First-principles data

HSE06 (relaxed in HSE06) predicts that a substitutional H on an O site in amorphous indium lanthanum oxide (In/La = 5/1) (mean across sites) (remark: a learned potential made the glass; not checked against measurements; in r2SCAN it would probably ionise first at some sites) has a lowest elementary-step barrier for H leaving a metal to become a hydroxyl, charge +1 of 1.26 eV and a minimum one-step diffusion barrier for H hopping between metal neighbors in the +1 charge state of 2.27 eV. r2SCAN with half a core hole gives an O atom (neighbours Ga at 1.86 Å (which has 4 O), Ga at 1.92 Å (5 O), Zn at 2.09 Å (5 O), Ga at 2.20 Å (6 O)) in amorphous GaZnO_x (Ga/Zn = 5/1) (no defects, quench #3, broadening = 1 eV, energy calibrated to expt. ZnO peak) (remark: such values missed their lab check; a learned potential made the glass) an O K-edge absorption onset at a cross section of 0.25 Mb of 532.77 eV, an O K-edge XAS centroid (528–548 eV) of 539.34 eV, an O K-edge XAS peak position (1st of 4 peaks) of 535.7 eV, an O K-edge XAS peak position (peak 2 of 4) of 538.5 eV, a position of the 3rd of 4 oxygen K-edge X-ray absorption peaks of 539.9 eV and an O K-edge XANES peak energy (peak 4 of 4) of 545.2 eV. transition-state theory on PBEsol with r2SCAN+rVV10's prefactor predicts that a single Mn atom adsorbed at the B step edge (triangular microfacet) of Re(0001) (remark: the same calculation in r2SCAN+rVV10 missed its lab check on barriers) has a terrace hopping rate per path at 25 °C of 6.9e+10 s⁻¹. r2SCAN ΔSCF on r2SCAN+rVV10 geometries gives a C atom (in a molecule with no bond to the surface; bonded to 3 H and N; one of 4 alike) of intact adsorbed Hf(NEtMe)4 on (101) surface of α-cristobalite SiO2 with a single-silanol density of 4.9 nm⁻² (coverage 0.61 × 10¹⁴ cm⁻²) (remark: not checked against measurements; at best metastable, as a reacted form is lower) a core-level C 1s binding-energy shift relative to C bonded to 3 H and N in gaseous Hf(NEtMe)4, a mean over 4 such atoms of 0.03 eV, a ΔEIS(C 1s) relative to C bonded to 3 H and N in gaseous Hf(NEtMe)4, averaged over 4 such atoms of 0.38 eV and a screening contribution to the C 1s CLS relative to gas-phase TEMAHf (C bonded to 3 H and N, averaged over 4 such atoms) of -0.35 eV. r2SCAN+rVV10 predicts that the etch step (*Ge)SiF3 → *GeF + SiF2(g) (SiF2 leaving) on Ge(111) with a monolayer of H (one on each outermost Ge atom) (computational cell spanning 1.25 nm² in the surface plane) has a ΔZPE of reaction to the separated products of -0.09 eV. DFT-PBEsol predicts that the band of the in-plane vibration of H bonded to three Rh (the higher in wavenumber of 2 such; one mode per cell) at the reacting site before the step Cl* + H* → HCl (earlier: HCl dissociates at a bond to H) on pristine Rh(111) slab (cell covering 1.0 square nanometres) (remark: not checked against measurements) has an absolute IR intensity A per cell (E-field perpendicular to the surface) of 0.0 km/mol. r2SCAN on HSE06 geometries gives Mg on Si's site next to Si on N's site in β-Si3N4 in P63/m (charge -2, spin 1/2, on the N site with 3 Si at a mean 1.74 Å, about Cs symmetry, nucleus: N with 2 Si at 1.65 to 1.66 Å and 1 Mg at 1.95 Å, 2.8 Å from the atom with the most spin, mean of 2 alike) (remark: in a test radical the isotropic part was over 25% off the all-electron value) an isotropic ¹⁴N hfcc of 15.1 MHz and an axial part b of the ¹⁴N hyperfine interaction (A∥ = a_iso + 2b) of 2.81 MHz. r2SCAN ΔSCF on r2SCAN+rVV10 geometries predicts that a surface Hf atom (bonded to 7 O; 1.2 Å below the adsorbate-free surface's top heavy atom) beside reacted F2 (split into 2 × F (on Hf)) on clean m-HfO2(001) (coverage 0.95 × 10¹⁴ cm⁻²) (remark: its lab check passed, but had no case like this; the surface is metastable, as it has a lower form; other products may be lower; less sure for a transition metal in a compound) has a Hf 4f7/2 core-level shift with respect to the substrate line of -0.12 eV, a Hf 4f7/2 XPS shift due to initial-state effects, measured from the substrate's own peak of -0.31 eV and a final-state (screening) contribution to the Hf 4f7/2 binding energy shift from the substrate line of 0.19 eV. DFT-PBEsol predicts that the (7 11 9) surface of TiN in Fm-3m (N-terminated (111) terraces with unreconstructed steps, runner-up edge termination in PBEsol at μ halfway between the pure-element limits, least-coordinated atom N with 2 neighbours, stoichiometric) (remark: not checked against measurements; may include a rearrangement that the flat terrace's cell can't make) has a γ_surf (chemical potentials midway between the pure elements' limits) of 4.0 J m-2. RPBE on rescaled r2SCAN geometries gives a He interstitial defect in Pd2Si in P-62m (ground-state site, He next to 9 Pd and 2 Si, Si displaced from lattice positions, reference He(g)) (remark: not checked against measurements) an energy of solution ΔE_sol (ZPE not included) of 2.26 eV and an E_sol incl. r2SCAN ZPE of 2.34 eV. transition-state theory on r2SCAN+rVV10 gives the reaction In-O + NH3 → In-NH2 + H-O of one molecule with one In-O bond in amorphous phase of In2O3 (at one representative 2.16 Å In–O bond, attacked In coordinated by 6 O, leaving O by 4 In at 100°, 110° and 127° to that bond) (remark: not checked against measurements; a learned potential made the glass; other bonds change too; may be several orders of magnitude too high; the search is unsure in glasses with a metal; includes the molecule's move from another atom, where it may react more easily; no tunnelling or back reaction) a common logarithm of the rate constant in s⁻¹ at T = 25 °C, given a molecule neighboring the bond of 6.8. DFT-r2SCAN predicts that O_i near the amorphous-Al2O3/β-Ga2O3(-201) heterointerface (inside the amorphous Al2O3 film, 3.1 Å off interface 1, +2 state bonded to 2 aluminum and 1 oxygen, -2 state bonded to 3 aluminum) (remark: one site in one model; its depth differs with its charge; the same calculation in HSE06 missed its lab check) has a U_eff (q = +1) of 1.15 eV, a U_eff (q = 0) of 0.88 eV and a U_eff (q = -1) of -0.36 eV. DFT-r2SCAN gives Ar trapped at a vacancy of Ti in TiC in Fm-3m (Ar adjacent to 5 Ti and 9 C, with off-site displacement of host C) (remark: not checked against measurements; the lowest interstitial has a host atom off its site, which may take a high barrier to reach; the lone vacancy reconstructs, with host C displaced off the lattice sites) an interstitial Ar–vacancy binding energy without zero-point correction (positive = attractive) of 4.66 eV and an Eb of interstitial Ar to the vacancy (with ZPE, Eb > 0 for attraction) of 4.66 eV. DFT-r2SCAN predicts that a Ga atom (bonded to 5 O; 3.30 Å from the defect) at interstitial H (charge -1; as a hydroxyl; nearest metals Zn at 2.3 Å, Zn at 2.5 Å, Zn at 2.5 Å, Zn at 2.6 Å and Zn at 2.9 Å) in amorphous oxide with a metal composition of In:Ga:Zn = 1:1:4 (remark: not checked against measurements; a learned potential made the glass; metals trap two of the electrons, and in HSE06 such forms are almost never as stable as charge +1; includes a lasting rearrangement of the glass; without the cell's charged background, about 0.2 eV higher per unit of positive charge; with the core hole its sign may differ) has a Ga 1s BE shift (initial state only) vs. mean Ga BE of the defect-free film of 0.28 eV and an initial-state gallium 1s core-electron binding energy minus that of the same atom without the defect of 0.02 eV. LAK on r2SCAN geometries predicts that a Zn atom (bonded to 3 O; to 4 O without the defect; 2.71 Å from the defect) at an O vacancy (charge +2; the missing O was bonded to 1 Ga and 3 Zn; nearest metals Ga at 2.0 Å, Zn at 2.1 Å, Zn at 2.6 Å, Zn at 2.7 Å and Ga at 3.2 Å) in amorphous GaZnO_x (Ga/Zn = 1/5) (remark: such values missed their lab check; a learned potential made the glass) has a QCC C_Q for Zn-67 of 47.1 MHz. transition-state theory on PBE0-D3(BJ) on r2SCAN+rVV10 geometries predicts that one triplet O2 molecule in amorphous phase of Zr2Al2O7 (remark: not checked against measurements; a learned potential made the glass; the search can miss sites where the gas takes an electron or reacts; for the intact gas, which may also react with the glass; may be too low, as a cell with no path isn't counted; uncertain by an order of magnitude or more; a real film may be far more permeable; in some cells the gas is partly an ion, which semilocal DFT favours, or some of the gas's spin passes to the glass, or a lower path may be missing) has a decadic logarithm of the gas permeability coefficient in mol/(m s Pa), low-concentration limit, 25 °C, median of 3 model cells of -94.2, a decadic logarithm of the gas permeability coefficient in mol/(m s Pa), low-concentration limit, 200 °C, median of 3 model cells of -65.2 and a decadic logarithm of the gas permeability coefficient in mol/(m s Pa), low-concentration limit, 400 °C, median of 3 model cells of -50.4.